SrPbCdO2Cl2 (Cm) by r2SCAN => EFG tensor eigenvalue Vzz for Cd -29.3 ×10²¹ V/m², asymmetry parameter of the electric field gradient at Cd 0.07
La6Rh2In (C2/m) by r2SCAN => EFG tensor eigenvalue Vzz for Rh 16.6 ×10²¹ V/m², asymmetry parameter of the electric field gradient at Rh 0.33, EFG tensor eigenvalue Vzz for In -2.08 ×10²¹ V/m², asymmetry parameter of the electric field gradient at In 0.57, In quadrupolar coupling magnitude 38.9 MHz, position of the highest-frequency peak in the indium NQR spectrum 6.31 MHz
Ta5Nb2Co6 (R-3m) by r2SCAN => EFG tensor eigenvalue Vzz for Nb 0.77 ×10²¹ V/m², asymmetry parameter of the electric field gradient at Nb 0.52, Nb quadrupolar coupling magnitude 5.96 MHz, position of the highest-frequency peak in the niobium NQR spectrum 0.971 MHz, EFG tensor eigenvalue Vzz for Co 1.75 ×10²¹ V/m², asymmetry parameter of the electric field gradient at Co 0.36
Ca2Rh2Bi (C2/c) by r2SCAN => EFG tensor eigenvalue Vzz for Ca 2.55 ×10²¹ V/m², asymmetry parameter of the electric field gradient at Ca 0.92, Ca quadrupolar coupling magnitude 2.51 MHz, position of the highest-frequency peak in the calcium NQR spectrum 0.490 MHz, EFG tensor eigenvalue Vzz for Rh -5.62 ×10²¹ V/m², asymmetry parameter of the electric field gradient at Rh 0.46